## Cu7Be6 [P4/m], (001) surface
DFT (r2SCAN) results
γ_surf: 2.05 J/m²

## Pd19Pt2Au6O30 [C2/m], (100) surface
DFT (r2SCAN) results
γ_surf: 0.12 J/m²

## CdZn3BiSb7 [P21]
r2SCAN+rVV10 results
modulus of rigidity (G): 21 GPa
Young's modulus (Y): 54 GPa

## Nd3Ni2TaO9 [P21/c]
r2SCAN+U results
formation energy per atom: -3.01 eV atom⁻¹

## CuCoO2 delafossite, temperature: 300
Boltzmann equation in r2SCAN+U results
average lattice thermal conductivity at 300 K (r2SCAN+U): 118.0 W/m·K
minimum over directions of the lattice thermal conductivity κl at 300 K from Boltzmann transport using r2SCAN with a Hubbard U correction: 114.50 W/m·K
lattice thermal conductivity anisotropy κ_max/κ_min at 300 K (r2SCAN+U, BTE): 1.05
mean relative phonon linewidth at 300 K (BTE, r2SCAN+U): 1.93 %
relative contribution of phonon coherences to the lattice thermal conductivity at 300 K (BTE, r2SCAN+U): 0.07 %

## MgAl2Nb4O10 [Pnnm]
DFT (r2SCAN) results
mass density: 5.40 g/cm^3
decomposition energy (negative if stable): 35 meV/atom
E_coh: 6.54 eV atom⁻¹

## Ag3Sn2Si3P6 [I-43m]
r2SCANh results
formation energy per atom: -0.17 eV atom⁻¹

## rock-salt CaO [Fm-3m]
hybrid DFT (HSE06) results
computed E_gap: 5.31 eV
observed: band gap 6.9 eV (direct, from optical data)